Within DFT-r2SCAN, extra O atom at an interstitial site near the amorphous HfO₂/amorphous InGaZn₄O₇ interface (site in a-InGaZn₄O₇ at 1.0 Å from interface no. 2, bound to 2 O in the +2 state and to 2 Hf plus 1 Zn in the -2 state) (remark: one site in one model; one charge is only metastable; the glass itself may hold the carrier; the defect moves or rebonds away from this site; the same calculation in HSE06 missed its lab check) is found to have a +1/0 CTL referenced to the VBM of amorphous InGaZn₄O₇ of -0.14 eV.

Within DFT-HSE06, extra F atom at an interstitial site near the amorphous Al₂O₃/amorphous InGaZn₄O₇ interface (in amorphous InGaZn₄O₇, 7.0 Å from interface 1, coordinated by 1 In and 1 Zn in charge state +1 and by 1 In and 1 Zn in charge state -1) (remark: one site in one model; a metastable level; the glass itself may hold the carrier; this method missed its lab check) is found to have a 0/-1 CTL referenced to the VBM of amorphous InGaZn₄O₇ of 0.89 eV, a CTL (0/-1) depth below the a-InGaZn₄O₇ CBM of 1.58 eV, a 0/-1 CTL referenced to the VBM of amorphous Al₂O₃ of 0.55 eV and a CTL (0/-1) depth below the a-Al₂O₃ CBM of 4.89 eV.